Computed values

Within r²SCAN+U+rVV10, CrF₄ (chromium tetrafluoride) (#14) is found to have a μ_0M_s of 0.40 T.
Within r2SCAN, Y₃RhAl₃Sn₂ (#189) is found to have a lightness in the CIE L*a*b* color space of 75, an a* of 2, a b* of -1 and a chroma C* of 3.
B2 nickel monoaluminide (#221) was studied in r2SCAN, where its DOS(EF) equals 0.39 per eV per atom.
Within r²SCAN+rVV10, CaSn₂S₅ (#2) is found to have a Vzz at the Ca nucleus of 2.10 ×10²¹ V/m², an asymmetry parameter η of the Ca EFG tensor of 0.42, a magnitude of the Ca quadrupole coupling constant of 2.08 MHz and a maximum calcium nuclear quadrupole resonance (NQR) frequency of 0.437 MHz.
ScHf4C3N2 (R-3m) was studied in r2SCAN, where its average Sc Bader charge equals 1.86 e, its average Hf Bader charge equals 2.09 e, its average C Bader charge equals -2.13 e and its average N Bader charge equals -1.91 e.
AgHI (#12) was studied in r²SCAN+rVV10 shifted to the HSE06 gap, where its refractive index along the b axis at 589 nm equals 2.10, its n(589 nm) nearly ⊥ bc equals 2.11 and its 589 nm refractive index for polarization 4° off the c-axis equals 2.17.
Within HSE06, Nb3WTe7Se (R3m) is found to have a computed band gap of 0.0 eV.
Within r2SCAN, Ti2NbGa (P4/mmm) is found to have a ⟨V_Bader⟩(Ti) of 12.1 Å³, a ⟨V_Bader⟩(Nb) of 20.6 Å³ and a ⟨V_Bader⟩(Ga) of 20.8 Å³.